DFT results

Formula  Case  Method  Remark  Result
gaseous GaMe(NMe2)  name: (dimethylamido)(methyl)gallium  ωB97X-D3(BJ)  -  ZPVE 3.204 eV
gaseous P(OEt)⁺  doublet, cation of: ethoxophosphorus  ωB97X-D3(BJ)  -  ZPVE 1.931 eV
gaseous GaBr3(thf)  name: tribromo(tetrahydrofuran)gallium  ωB97X-D3(BJ)  -  ZPVE 3.356 eV
gaseous Ru(CO)2(CNMe)⁺  doublet, cation of: dicarbonyl(methyl isocyanide)ruthenium  ωB97X-D3(BJ)  -  ZPVE 1.771 eV
gaseous ZrO⁺  doublet, cation of: zirconium monoxide  ωB97X-D3(BJ)  -  ZPVE 0.066 eV; harmonic frequency 1066 cm-1
gaseous Ru(CO)4(NCMe)  name: (acetonitrile)tetracarbonylruthenium  ωB97X-D3(BJ)  -  ZPVE 2.200 eV
gaseous MoO2Cl⁻  triplet, anion of: chlorodioxomolybdenum  ωB97X-D3(BJ)  a ground state's spin is unsure  ZPVE 0.173 eV
gaseous InMe(OH2)⁻  doublet, in loosely held pieces, anion of: aqua(methyl)indium  ωB97X-D3(BJ)  -  ZPVE 1.536 eV; smallest harmonic wavenumber 25 cm-1; largest harmonic wavenumber 3810 cm-1
gaseous Mo(NH3)⁻  sextet, anion of: amminemolybdenum  ωB97X-D3(BJ)  the ion is at best metastable  ZPVE 0.979 eV; smallest harmonic wavenumber 262 cm-1; largest harmonic wavenumber 3543 cm-1
gaseous (SiMe2O)3⁺  doublet, cation of: hexamethylcyclotrisiloxane  ωB97X-D3(BJ)  -  ZPVE 6.469 eV
gaseous Al(SiMe3)Cl  name: chloro(trimethylsilyl)aluminium  ωB97X-D3(BJ)  -  ZPVE 3.087 eV
gaseous BCl2(OH2)⁺  singlet, cation of: aquadichloroboron  ωB97X-D3(BJ)  -  ZPVE 0.893 eV; smallest harmonic wavenumber 266 cm-1; largest harmonic wavenumber 3760 cm-1
gaseous Sb(SiH3)  name: (silyl)antimony  ωB97X-D3(BJ)  -  ZPVE 0.668 eV; smallest harmonic wavenumber 334 cm-1; largest harmonic wavenumber 2238 cm-1
gaseous InCp⁺  doublet, cation of: (cyclopentadienyl)indium  ωB97X-D3(BJ)  -  ZPVE 2.184 eV
gaseous TiCpF3⁻  doublet, anion of: (cyclopentadienyl)trifluorotitanium  ωB97X-D3(BJ)  -  ZPVE 2.436 eV
gaseous BF(OH)  name: fluoro(hydroxo)boron  ωB97X-D3(BJ)  -  ZPVE 0.529 eV
gaseous Fe(CO)3(OH2)⁻  doublet, in loosely held pieces, anion of: aquatricarbonyliron  ωB97X-D3(BJ)  a ground state's spin is unsure  ZPVE 1.280 eV
gaseous CCl2⁺  doublet, cation of: dichloromethylene  ωB97X-D3(BJ)  -  ZPVE 0.148 eV
gaseous TaCl5⁻  doublet, anion of: tantalum pentachloride  ωB97X-D3(BJ)  -  ZPVE 0.152 eV; smallest harmonic wavenumber 15 cm-1; largest harmonic wavenumber 375 cm-1
gaseous InMe2(OCH2CF3)  name: dimethyl(2,2,2-trifluoroethoxo)indium  ωB97X-D3(BJ)  -  ZPVE 3.233 eV
gaseous WO2Cl2⁺  doublet, cation of: dichlorodioxotungsten  ωB97X-D3(BJ)  -  ZPVE 0.223 eV; smallest harmonic wavenumber 125 cm-1; largest harmonic wavenumber 1047 cm-1
gaseous MoCl5(SMe2)  name: pentachloro(dimethyl sulfide)molybdenum  ωB97X-D3(BJ)  -  ZPVE 2.334 eV
gaseous TaF4(SMe)⁻  doublet, anion of: tetrafluoro(methanethiolato)tantalum  ωB97X-D3(BJ)  -  ZPVE 1.265 eV
gaseous RhCp(C2Me2)(CO)⁺  doublet, cation of: (2-butyne)(carbonyl)(cyclopentadienyl)rhodium  ωB97X-D3(BJ)  -  ZPVE 4.914 eV
gaseous WCl5(OH)  name: pentachloro(hydroxo)tungsten  ωB97X-D3(BJ)  -  ZPVE 0.556 eV; smallest harmonic wavenumber 82 cm-1; largest harmonic wavenumber 3874 cm-1
gaseous Ni(OAc)  name: (acetato)nickel  ωB97X-D3(BJ)  -  ZPVE 1.396 eV; smallest harmonic wavenumber 21 cm-1; largest harmonic wavenumber 3191 cm-1
gaseous SeCl3⁻  singlet, anion of: selenium trichloride  ωB97X-D3(BJ)  -  ZPVE 0.080 eV
gaseous Hf(OMe)4(PH3)⁻  doublet, anion of: tetramethoxo(phosphine)hafnium  ωB97X-D3(BJ)  the ion is at best metastable  ZPVE 5.120 eV
gaseous Se(CF3)⁻  singlet, anion of: (trifluoromethyl)selenium  ωB97X-D3(BJ)  -  ZPVE 0.363 eV; smallest harmonic wavenumber 297 cm-1; largest harmonic wavenumber 1084 cm-1
gaseous Co(CO)(NO)⁺  doublet, cation of: carbonyl(nitrosyl)cobalt  ωB97X-D3(BJ)  -  ZPVE 0.385 eV; smallest harmonic wavenumber 28 cm-1; largest harmonic wavenumber 2320 cm-1
gaseous P(NMe2)  name: (dimethylamido)phosphorus  ωB97X-D3(BJ)  -  ZPVE 2.271 eV
gaseous ZnCl(NEtMe)⁺  doublet, cation of: chloro(ethylmethylamido)zinc  ωB97X-D3(BJ)  -  ZPVE 3.003 eV